First-principles data

Ba5Ga2Sb [Fmmm], neutral Ba vacancy (site 1 of 3), 32-atom cell, from the pure elements / PBEsol / E_f 0.8 eV